DFT results

## W3MoSe12 [P4]
PBE+D3(BJ) results
cell parameter a: 6.198 Å
c lattice constant: 11.53 Å
D_calc: 5.978 g/cc
avg. NN distance rNN: 2.353 Å
min. W–1NN distance: 2.251 Å
longest W–X distance (X = first-shell neighbor): 2.459 Å

## Mn2CoAgSb2 [R3m], [11-20] axis strained uniaxially by -2%
DFT (PBE) results
cell parameter a: 4.302 Å
c lattice constant: 21.73 Å
D_calc: 7.554 g/cc
avg. NN distance rNN: 2.531 Å
min. Ag–1NN distance: 2.697 Å
longest Ag–X distance (X = first-shell neighbor): 2.867 Å

## Cs2CuAsBr6 [P4/mmm]
DFT (PBEsol) results
cell parameter a: 5.248 Å
c lattice constant: 10.72 Å
D_calc: 4.970 g/cc
avg. NN distance rNN: 2.830 Å

## Cr2NiB2 [Cmcm]
DFT (PBE) results
cell parameter a: 2.968 Å
unit-cell parameter b: 9.475 Å
c lattice constant: 12.60 Å